Q: What does LAK on r2SCAN geometries give for an O atom (bonded to 2 Ga and 1 Zn at 1.86 to 1.96 Å) in a-Ga-Zn-O (cation ratio Ga:Zn = 1:1) (pristine, quenched model 7) (remark: such values missed their lab check; a learned potential made the glass)?
A: The quadrupole coupling C_Q of ¹⁷O is 4.97 MHz.

Task: estimate the LAK on r2SCAN geometries result for an O atom (bonded to 2 In, 1 Ga and 1 Zn; to 1 In, 1 Ga and 1 Zn without the defect; 3.95 Å from the defect) at an O vacancy (charge +2; the missing O was bonded to 2 In and 1 Ga; nearest metals Ga at 2.3 Å, In at 2.5 Å, Zn at 2.6 Å, In at 2.9 Å and Zn at 3.2 Å) in amorphous InGaZnO4 quenched at 3 K/ps (remark: such values missed their lab check; a learned potential made the glass; includes a lasting rearrangement of the glass).
Answer: quadrupole coupling C_Q of ¹⁷O -2.08 MHz

Task: estimate the LAK on r2SCAN geometries result for an O atom (bonded to 1 In and 2 Ga; 2.78 Å from the defect) at an O vacancy holding one H (charge +1; as H on metal; the missing O was bonded to 2 Ga and 1 Zn; nearest metals Ga at 1.7 Å, Zn at 2.1 Å, Ga at 2.8 Å, Zn at 2.9 Å and In at 3.4 Å) in a-In–Ga–Zn–O with cation ratio In:Ga:Zn = 2:1:2 (remark: such values missed their lab check; a learned potential made the glass; includes a lasting rearrangement of the glass).
Answer: quadrupole coupling C_Q of ¹⁷O 5.60 MHz

Q: What does HSE06 on r2SCAN geometries give for an O atom (bonded to 3 In and 1 Zn; to 2 In and 1 Zn without the defect; 3.17 Å from the defect) at an O vacancy holding one H (charge -1; as H on metal; the missing O was bonded to 1 In, 2 Ga and 1 Zn; nearest metals Ga at 1.6 Å, Ga at 1.8 Å, Zn at 2.5 Å, In at 2.8 Å and Ga at 3.3 Å) in amorphous In-Ga-Zn oxide (In:Ga:Zn = 2:3:1) (remark: such values missed their lab check; a learned potential made the glass; metals trap two of the electrons, and in HSE06 such forms are almost never as stable as charge +1)?
A: The quadrupole coupling C_Q of ¹⁷O is 2.91 MHz.

Task: estimate the HSE06 on r2SCAN geometries result for an O atom (bonded to 2 Ga and 1 Zn; 3.63 Å from the defect) at an O vacancy holding one H (charge -1; as H on metal; the missing O was bonded to 4 Zn; nearest metals Zn at 1.6 Å, Zn at 1.8 Å, Zn at 1.8 Å, Zn at 2.3 Å and Zn at 3.1 Å) in a-In–Ga–Zn–O with cation ratio In:Ga:Zn = 1:3:6 (remark: such values missed their lab check; a learned potential made the glass; metals trap two of the electrons, and in HSE06 such forms are almost never as stable as charge +1; the sign means little, as η is near 1).
Answer: quadrupole coupling C_Q of ¹⁷O -4.93 MHz

Q: What does r2SCAN with semicore states give for an O atom (bonded to 2 In and 2 Zn at 1.99 to 2.18 Å) (the higher in coupling of 2 such) in amorphous In-Ga-Zn oxide (In:Ga:Zn = 2:1:3) (defect-free, quenched sample 4) (remark: such values missed their lab check; a learned potential made the glass)?
A: The quadrupole coupling C_Q of ¹⁷O is 3.08 MHz.

Q: What does HSE06 on r2SCAN geometries give for an O atom (bonded to 3 Ga; 3.87 Å from the defect) at interstitial H (charge -1; as H on metal; nearest metals In at 1.8 Å, In at 2.1 Å, Ga at 2.7 Å, In at 3.2 Å and Ga at 3.4 Å) in a-In-Ga-O (cation ratio In:Ga = 1:1) (remark: such values missed their lab check; a learned potential made the glass; usually not the lowest form at this charge; includes a lasting rearrangement of the glass)?
A: The quadrupole coupling C_Q of ¹⁷O is 3.69 MHz.

Q: What does LAK on r2SCAN geometries give for an O atom (bonded to 1 In, 1 Ga and 1 Zn at 1.81 to 2.18 Å) in a-In–Ga–Zn–O with cation ratio In:Ga:Zn = 3:2:1 (pristine, quenched model 3) (remark: such values missed their lab check; a learned potential made the glass)?
A: The quadrupole coupling C_Q of ¹⁷O is 2.46 MHz.

Task: estimate the r2SCAN result for an O atom (bonded to 2 In and 2 Zn; to 1 In and 3 Zn without the defect; 2.54 Å from the defect) at interstitial H (charge -1; as a hydroxyl; nearest metals Zn at 2.3 Å, In at 2.5 Å, Zn at 2.5 Å, Zn at 2.7 Å and In at 3.0 Å) in a-In-Zn-O (cation ratio In:Zn = 1:1) (remark: such values missed their lab check; a learned potential made the glass; it may ionize in a larger cell; metals trap two of the electrons, and in HSE06 such forms are almost never as stable as charge +1; includes a lasting rearrangement of the glass).
Answer: quadrupole coupling C_Q of ¹⁷O 2.15 MHz and field-gradient asymmetry η 0.31

Q: What does LAK on r2SCAN geometries give for an O atom (bonded to 3 In and 1 Zn; 3.62 Å from the defect) at an O vacancy holding two H (charge 0; as two H on metals; the missing O was bonded to 4 In; nearest metals In at 1.7 Å, In at 2.4 Å, In at 2.4 Å, In at 2.8 Å and Zn at 3.7 Å) in amorphous In-Zn oxide (In:Zn = 2:1) (remark: such values missed their lab check; a learned potential made the glass; includes a lasting rearrangement of the glass)?
A: The quadrupole coupling C_Q of ¹⁷O is -2.13 MHz.

Q: What does HSE06 on r2SCAN geometries give for an O atom (bonded to 3 Ga; 2.82 Å from the defect) at an O vacancy (charge +2; the missing O was bonded to 4 Ga; nearest metals Ga at 2.1 Å, Ga at 2.2 Å, Ga at 2.3 Å, Ga at 2.5 Å and Ga at 3.4 Å) in non-crystalline Ga2O3 (remark: such values missed their lab check; a learned potential made the glass)?
A: The quadrupole coupling C_Q of ¹⁷O is 5.71 MHz.

Q: What does r2SCAN with semicore states give for an O atom (bonded to 3 In and 1 Zn at 2.08 to 2.27 Å) in amorphous In-Ga-Zn oxide (In:Ga:Zn = 4:1:1) (defect-free, quenched sample 5) (remark: such values missed their lab check; a learned potential made the glass)?
A: The quadrupole coupling C_Q of ¹⁷O is -2.17 MHz.

Q: What does LAK on r2SCAN geometries give for an O atom (bonded to 1 In and 2 Ga at 1.81 to 2.06 Å) in a-In-Ga-O (cation ratio In:Ga = 1:2) (pristine, quenched model 7) (remark: such values missed their lab check; a learned potential made the glass)?
A: The quadrupole coupling C_Q of ¹⁷O is 5.01 MHz.

Task: estimate the LAK on r2SCAN geometries result for an O atom (bonded to 1 In and 2 Ga at 1.85 to 2.14 Å) in a-In-Ga-O (cation ratio In:Ga = 3:1) (pristine, quenched model 7) (remark: such values missed their lab check; a learned potential made the glass).
Answer: quadrupole coupling C_Q of ¹⁷O 4.89 MHz

Q: What does r2SCAN with semicore states give for an O atom (bonded to 2 In and 2 Ga at 1.90 to 2.33 Å) in a-In-Ga-O (cation ratio In:Ga = 2:1) (pristine, quenched model 8) (remark: such values missed their lab check; a learned potential made the glass)?
A: The quadrupole coupling C_Q of ¹⁷O is -1.96 MHz.

Task: estimate the LAK on r2SCAN geometries result for an O atom (bonded to 2 Ga and 1 Zn; 3.79 Å from the defect) at an O vacancy with one H 2.4 Å away (charge -1; as H on metal; the missing O was bonded to 3 Ga; the metals nearest to the vacant site are Ga at 1.5 Å, Ga at 1.7 Å, Ga at 2.1 Å, Ga at 3.1 Å and Zn at 3.4 Å) in a-Ga-Zn-O (cation ratio Ga:Zn = 5:1) (remark: such values missed their lab check; a learned potential made the glass; metals trap two of the electrons).
Answer: quadrupole coupling C_Q of ¹⁷O 5.51 MHz

Q: What does r2SCAN with semicore states give for an O atom (bonded to 4 In at 2.17 to 2.30 Å) in non-crystalline In2O3 (pristine, quenched model 5) (remark: such values missed their lab check; a learned potential made the glass)?
A: The quadrupole coupling C_Q of ¹⁷O is 1.97 MHz.

Task: estimate the r2SCAN result for an O atom (bonded to 3 Ga and 1 Zn; to 3 Ga without the defect; 3.30 Å from the defect) at interstitial H (charge +1; as a hydroxyl; nearest metals Ga at 2.4 Å, Zn at 2.5 Å, Ga at 3.1 Å, Ga at 3.2 Å and Ga at 3.3 Å) in amorphous In-Ga-Zn oxide (In:Ga:Zn = 1:4:1) (remark: such values missed their lab check; a learned potential made the glass; includes a lasting rearrangement of the glass).
Answer: quadrupole coupling C_Q of ¹⁷O 3.78 MHz and field-gradient asymmetry η 0.72

Q: What does r2SCAN with semicore states give for an O atom (bonded to 4 In at 2.10 to 2.55 Å) in a-In-Zn-O (cation ratio In:Zn = 5:1) (pristine, quenched model 3) (remark: such values missed their lab check; a learned potential made the glass)?
A: The quadrupole coupling C_Q of ¹⁷O is 2.94 MHz.

Task: estimate the LAK on r2SCAN geometries result for an O atom (bonded to 3 Ga at 1.80 to 2.04 Å) in a-In-Ga-O (cation ratio In:Ga = 1:5) (pristine, quenched model 7) (remark: such values missed their lab check; a learned potential made the glass).
Answer: quadrupole coupling C_Q of ¹⁷O 5.35 MHz

Q: What does LAK on r2SCAN geometries give for an O atom (bonded to 2 Ga and 1 Zn at 1.83 to 1.95 Å) in amorphous Ga-Zn oxide (Ga:Zn = 1:2) (defect-free, quenched sample 7) (remark: such values missed their lab check; a learned potential made the glass)?
A: The quadrupole coupling C_Q of ¹⁷O is 3.82 MHz.

Task: estimate the r2SCAN result for an O atom (bonded to 2 Ga and 2 Zn; to 2 Ga and 1 Zn without the defect; 3.80 Å from the defect) at an O vacancy (charge +2; the missing O was bonded to 2 In, 1 Ga and 1 Zn; nearest metals Zn at 2.2 Å, In at 2.3 Å, In at 2.3 Å, Ga at 2.9 Å and Ga at 3.2 Å) in a-In–Ga–Zn–O with cation ratio In:Ga:Zn = 1:3:2 (remark: such values missed their lab check; a learned potential made the glass).
Answer: quadrupole coupling C_Q of ¹⁷O 1.65 MHz and field-gradient asymmetry η 0.83

Q: What does LAK on r2SCAN geometries give for an O atom (bonded to 1 Ga and 3 Zn; 3.33 Å from the defect) at an O vacancy (charge 0; the missing O was bonded to 2 Ga and 1 Zn; nearest metals Ga at 1.5 Å, Ga at 1.7 Å, Zn at 2.0 Å, Zn at 3.5 Å and Ga at 3.6 Å) in a-In–Ga–Zn–O with cation ratio In:Ga:Zn = 1:1:2 (remark: such values missed their lab check; a learned potential made the glass)?
A: The quadrupole coupling C_Q of ¹⁷O is -2.69 MHz.

Task: estimate the HSE06 on r2SCAN geometries result for an O atom (bonded to 3 In and 1 Zn; 2.64 Å from the defect) at interstitial H (charge +1; as a hydroxyl; nearest metals Zn at 2.4 Å, Ga at 2.6 Å, Zn at 2.6 Å, Zn at 2.7 Å and In at 2.8 Å) in a-In–Ga–Zn–O with cation ratio In:Ga:Zn = 5:1:6 (remark: such values missed their lab check; a learned potential made the glass).
Answer: quadrupole coupling C_Q of ¹⁷O 4.26 MHz